{"formula": "K adatom on free-standing monolayer 2H-MoTe2", "xc": "dielectric-dependent range-separated hybrid r2SCAN", "remark": "the defect holds the carrier little better than the perfect sheet does; a charge is only barely stable; such values missed their lab check", "transition level above valence band (0/-1) [eV]": 1.82, "transition level below conduction band (0/-1) [eV]": 0.09, "transition level relative to the vacuum level (0/-1) [eV]": -3.58}
{"formula": "ZB InP", "case": "V_In–H_i complex, in its lowest form at each charge", "xc": "HSE06", "transition level above valence band (-1/-2) [eV]": 0.65, "pressure coefficient of the transition level's height above the valence band (-1/-2) [meV/GPa]": -33, "pressure coefficient of the transition level's depth below the conduction band (-1/-2) [meV/GPa]": 122}
{"formula": "4H-SiC", "case": "vanadium-on-Si substitution, on the quasi-cubic site of Si, net spin 0 μB at charge +1 and 1 μB at charge 0", "xc": "r²SCAN", "remark": "this method missed its lab check", "transition level above valence band (+1/0) [eV]": 0.98, "transition level below conduction band (+1/0) [eV]": 1.63}
{"formula": "monoclinic HfO2", "sg": "P21/c", "case": "Br on O's site, on the O site with 3 Hf neighbours at a mean 2.08 Å, net spin 1 μB at charge +4 and 0 μB at charge +3", "xc": "r²SCAN", "remark": "it has rearranged away from the named sites; one charge is never the lowest (negative U); one charge would lose its carrier to a band; the host itself traps this carrier about as well; this method missed its lab check", "transition level above valence band (+4/+3) [eV]": -0.54, "transition level below conduction band (+4/+3) [eV]": 5.13}
{"formula": "wurtzite GaN", "case": "Cl_N defect", "xc": "HSE06 + a hydrogenic model with r2SCAN's band mass", "remark": "the host's gap may be too narrow", "transition level above valence band (+2/+1) [eV]": 3.10, "transition level below conduction band (+2/+1) [eV]": 0.11, "transition level above valence band (+1/0) [eV]": 3.19, "transition level below conduction band (+1/0) [eV]": 0.03}
{"formula": "Tl atom inserted into amorphous SiO2", "case": "mean over cells' lowest sites", "xc": "r²SCAN", "remark": "not checked against measurements; a learned potential made the glass; a charge between them is left out, as it didn't stay on the guest; inside a band", "transition level above valence band (+3/+1) [eV]": -1.39}
{"formula": "N_O in amorphous In-Ga-Zn-O (In:Ga:Zn = 3:1:2)", "case": "at an O site originally bonded to In at 2.07 Å, In at 2.13 Å, In at 2.15 Å", "xc": "HSE06", "remark": "a learned potential made the glass; not checked against measurements, and a related check on crystals missed; one site in one model; includes a lasting rearrangement of the glass", "transition level above valence band (+1/-1) [eV]": 2.22}
{"formula": "gamma-InSe", "sg": "R3m", "case": "As_i defect", "xc": "r2SCAN+rVV10 with HSE06 band edges", "remark": "a lower state may be missing", "transition level above valence band (+1/0) [eV]": 0.31, "transition level below conduction band (+1/0) [eV]": 0.84, "transition level above valence band (0/-1) [eV]": 0.81, "transition level below conduction band (0/-1) [eV]": 0.34}